{"formula": "magnesium gallium bismuth oxide Mg2GaBiO6", "sg": "No. 146", "xc": "DFT-HSE06", "lowest ω_opt(Γ) (< 0 if imaginary) [1/cm]": 181.5}